Computed values

We ran DFT (PBEsol) on a neutral Al vacancy (site 1 of 2) in Sc2Al3N5 (Imm2) (50-atom cell, from the pure elements) and found that its formation energy E_f is 9.2 eV.
When Ca substituting for Co in B2 CoGa (Pm-3m) (1 in 16) is calculated with DFT (r2SCAN) (remark: doubtful), the electronic DOS in a window of about ±0.4 eV centered on the Fermi energy is 0.466 states/eV per atom, the spin polarization around the Fermi energy is 4.98 %, the total magnetization of the cell is 6.256 μ_B and the largest single-site spin moment (m_max) is 1.106 μ_B.
When Zr2TiN2 (010) (C2/m, no. 12) (6.9 Å thick) is calculated with DFT (r2SCAN), the electronic DOS in a window of about ±0.2 eV centered on the Fermi energy is 0.504 states/eV per atom.
When RbKPtTe2 (Imm2) is calculated with TM (remark: doubtful: it includes the strain energy of another functional's geometry), the ΔEf is -0.8 eV per atom.
We ran DFT (PBEsol) on neutral antisite Pd on the vanadium sublattice (Pd_V) in VPd2NiGe2 (P-4m2, no. 115) (supercell of 24 atoms) and found that its electronic DOS in a window of about ±0.4 eV centered on the Fermi energy is 0.835 states/eV per atom, its spin polarization around the Fermi energy is -3.97 %, its total magnetization of the cell is 0.188 μ_B and its largest single-site spin moment (m_max) is 0.797 μ_B.
When a W atom occupying a Sc lattice site (WSc) in YSc2InN (P2/m, no. 10) (1 out of 12) is calculated with SevenNet-l3i5 (machine-learned potential), the substitution energy E_sub is 2.6 eV.
When a Cu atom occupying a Fe lattice site (CuFe) in beta-LiFePO4 (1 out of 4) is calculated with DFT (PBEsol), the total magnetization of the cell is 13 μ_B and the largest single-site spin moment (m_max) is 3.586 μ_B.
We ran vdW-DF-cx on NbMoS2Se2 (C2/m, no. 12) and found that its electronic DOS in a window of about ±0.4 eV centered on the Fermi energy is 0.559 states/eV per atom.
We ran BEEF-vdW on KNdS2 (R-3m, no. 166) and found that its magnetic moment is 0.8 Bohr magnetons per atom.
When Sr2PdAl (11-20) (R3m, no. 160) (17.4 Å thick) is calculated with HSE03, the work function Φ is 2.9 eV.
When PtAu3In2 (C2/m, no. 12) is calculated with DFT (LDA), the electronic DOS in a window of about ±0.4 eV centered on the Fermi energy is 0.319 states/eV per atom.
We ran HSE06+D3 on a two-dimensional (2D) nanosheet of AgCrO3F (C2/m, no. 12) (1-layer slab) and found that its mean NN distance is 1.725 Å, its thickness t measured between outermost atomic centres is 6.588 Å, its lattice parameter a is 8.701 Å and its b-axis lattice constant is 9.876 Å.